We ran ωB97M-V/SMD//B3LYP-D4 on the fourth transition state in the aqueous oxidation of the Ge-Sn bond of GeF3-SnH3 (a cluster model of GeSn) by HO2⁻ (3 further explicit waters, etchant at 1 mol/L, multistep oxidation; at this point: Sn-O forms, Ge-Sn breaks and Ge-O breaks) and found that its Ge-Sn Wiberg bond order (bond to the leaving group) is 0.59, its intrinsic atomic orbital charge on the central Ge is 1.25 e and its intrinsic atomic orbital charge on the leaving Sn is 0.78 e.